DFT results

r²SCAN+rVV10 predicts that Mo(CO)6 adsorbed on a full inhibitor layer of benzotriazole (bound by benzotriazole → C6H5N3*; 2.0 per nm²) on pristine Mo(110) (1.54 nm² supercell) has a shortest distance from the molecule's O to an inhibitor's H of 2.38 angstrom, a vertical position of the precursor's Mo atom relative to the topmost non-hydrogen atom of the unperturbed layer, positive above of 3.5 angstrom and a net QTAIM (Bader) charge of the adsorbed species of -0.06 e.
r²SCAN+rVV10 predicts that tricarbonyl(trimethylenemethane)ruthenium adsorbed on a full inhibitor layer of butanal (bound by butanal → C4H7O* + ½ H2; 5.6 per nm²) on bare TiN(100) (1.78 nm² cell) (remark: its electronic state is in doubt) has a shortest distance from the molecule's O to an inhibitor's H of 2.54 angstrom, a vertical position of the precursor's Ru atom relative to the topmost non-hydrogen atom of the unperturbed layer, positive above of 1.3 angstrom and a net QTAIM (Bader) charge of the adsorbed species of -0.02 e.
r²SCAN+rVV10 gives tricarbonyl(trimethylenemethane)ruthenium adsorbed on a full inhibitor layer of butylphosphonic acid (bound by BuPO3H2 → PC4H10O3* + ½ H2; 5.4 per nm²), less one molecule per cell, on pristine W(110) (1.48 nm² supercell) (remark: the reference layer relaxed to a lower form) a shortest distance from the molecule's O to an inhibitor's H of 2.52 angstrom, a vertical position of the precursor's Ru atom relative to the topmost non-hydrogen atom of the unperturbed layer, positive above of 1.9 angstrom and a net QTAIM (Bader) charge of the adsorbed species of -0.06 e.
r²SCAN+rVV10 gives tricarbonyl(trimethylenemethane)ruthenium adsorbed on a full inhibitor layer of acetylacetone (enol) (bound by Hacac → C5H7O2* + ½ H2; 2.5 per nm²) on pristine Ru(0001) (1.57 nm² supercell) a shortest distance from the molecule's O to an inhibitor's H of 2.35 angstrom, a vertical position of the precursor's Ru atom relative to the topmost non-hydrogen atom of the unperturbed layer, positive above of 0.3 angstrom and a net QTAIM (Bader) charge of the adsorbed species of -0.02 e.